Computed values

crystal & space group & method & ħω_p [eV] & root-mean-square Fermi velocity [×10⁵ m/s] & λ × ρ_0 [×10⁻¹⁶ Ω m²] & plasma frequency along the direction where it is lowest [eV] & ω_p,max [eV] & ρ_0λ along the best axis [×10⁻¹⁶ Ω m²] \\
\hline
orthorhombic Y3MgRhIr2In2 & Amm2, orthorhombic & DFT-r2SCAN & 2.98 & 3.38 & 21.0 & 2.56 & 3.63 & 13.6 \\
rhombohedral YFe12B6 & R-3m, rhombohedral & DFT-r2SCAN & 3.17 & 2.61 & 15.6 & 3.09 & 3.20 & 14.1 \\
orthorhombic Mg2Pt5Au & Pbam, orthorhombic & DFT-r2SCAN & 4.50 & 3.88 & 10.7 & 4.15 & 4.71 & 9.93 \\
tetragonal Ni2FeAl & I4/mmm, tetragonal & DFT-r2SCAN & 6.44 & 4.07 & 7.94 & 6.36 & 6.59 & 7.75 \\
Ni2SiP & Pmmn & DFT-r2SCAN & 5.81 & 5.08 & 8.87 & 5.23 & 6.63 & 7.14 \\
monoclinic Ir3In2Sn2 & C2/m, monoclinic & DFT-r2SCAN & 4.03 & 4.50 & 15.1 & 2.61 & 5.03 & 9.54 \\
orthorhombic Pd3Ag3Au2 & Immm, orthorhombic & DFT-r2SCAN & 5.55 & 9.01 & 15.1 & 5.15 & 6.23 & 12.1 \\
orthorhombic PtZn2 & Immm, orthorhombic & DFT-r2SCAN & 8.06 & 11.7 & 9.00 & 6.59 & 8.87 & 7.69 \\